DFT results

LaNiGe₂ (lanthanum nickel germanide) (space group Cmcm, no. 63) by optB86b-vdW (remark: doubtful: it includes the strain energy of another functional's geometry) -> formation energy -0.8 eV/atom
Au₂Ga intermetallic (space group Pnma, no. 62) by PET-OMat-S (machine-learned potential) -> highest zone-centre vibration of the computed cell 178.5 cm⁻¹
MnAsTe₂ (space group R3̄m, no. 166), 4/4 superlattice by PBEsol -> density of states within about 0.4 eV of the Fermi level 0.615 states/eV per atom, spin polarisation near the Fermi level -15.68 %, largest spin moment on one atom 3.953 μB
Zr3Ti3CN2 (space group P-31m), 2 + 2 superlattice by HSE06 (remark: doubtful: a missing or small moment may come from starting with too little spin, or none) -> magnetic moment 0.0 μB/atom
TiMoS₂TeSe (space group P3m1, no. 156), 2/2 superlattice by HSE06 -> density of states within about 0.4 eV of the Fermi level 0.203 states/eV per atom
Ca2MgBeSb2H2 (space group P3m1), 1 + 1 superlattice by PBEsol -> volume 19 Å³/atom
SrCaF₄ (strontium calcium fluoride) (space group P4/mmm, no. 123), 3/3 superlattice by r2SCAN+rVV10 -> calculated band gap 7.5 eV
GeSeS (space group P4̄m2, no. 115), 2/2 superlattice by PET-OMat-S+D3(BJ) (machine-learned potential) -> bulk modulus 41 GPa